RPBE gives SnGe3Se4 [Cm, monoclinic] ([001]–[010] shear strain: +6.75%) an energy relative to the unstrained structure of 10.49 meV atom⁻¹ and a shear stress τ of 1.882 GPa.
PET-OMat-S (machine-learned potential) gives LiLaBi2 [P4/nmm, tetragonal] (-1.5% uniaxial deformation along [110]) an energy relative to the unstrained structure of 1.861 meV atom⁻¹ and a stress along the uniaxial loading direction (positive for tension) of -1.280 GPa.
PET-OMat-S (machine-learned potential) gives CoNi3Ge2Si2 [Pmm2, orthorhombic] (-2.4% uniaxial deformation along [010]) (remark: doubtful) an energy relative to the unstrained structure of 0.479 meV atom⁻¹ and a stress along the uniaxial loading direction (positive for tension) of -0.554 GPa.
PBE+D3(BJ) predicts that tungsten disulfide [P6_3/mmc, hexagonal] (+2% biaxial (0001) strain at constant perpendicular cell length) has an energy relative to the unstrained structure of 12.45 meV atom⁻¹ and an average in-plane stress (tensile positive) of 5.660 GPa.
LDA gives In3Se2S [Cm, monoclinic] (+2% biaxial (100) strain at constant perpendicular cell length) an energy relative to the unstrained structure of 4.789 meV atom⁻¹ and an average in-plane stress (tensile positive) of 1.318 GPa.
rigid-ion Morse (force field) predicts that BaSrZr2O6 [Amm2, orthorhombic] (+0.5% (001) biaxial strain) (remark: doubtful) has an energy relative to the unstrained structure of 0.759 meV atom⁻¹ and an average in-plane stress (tensile positive) of 1.655 GPa.
PBEsol predicts that BaPbTi2O6 [Pmm2, orthorhombic] (+1.6% biaxial (010) strain at constant perpendicular cell length) has an energy relative to the unstrained structure of 4.224 meV atom⁻¹ and an average in-plane stress (tensile positive) of 3.619 GPa.
PET-OMat-S (machine-learned potential) predicts that Cu4NH [P-43m] (+2.4% biaxial strain in the (001) plane, other dimensions held) has an energy relative to the unstrained structure of 8.773 meV atom⁻¹ and an average in-plane stress (tensile positive) of 5.066 GPa.